An yttrium-on-lanthanum substitution in hexagonal lanthanum(III) oxide (charge 0) was studied in r²SCAN (remark: such values missed their lab check, which had only other elements), where its initial-state ΔEB(La 3d) w.r.t. perfect crystal (avg. of 5 atoms at r = 3.8 Å from defect center, lower-valued of 2 site types at this r) equals -0.08 eV, its La 3d BE shift vs. defect-free bulk in the initial-state approximation (single atom 3.8 Å from the defect centre, higher-valued of 2 environments at this distance) equals -0.05 eV and its defect-induced change in the 3d binding energy of one lanthanum atom 3.9 Å from the center of the defect (initial-state model, relative to the perfect crystal) equals 0.02 eV.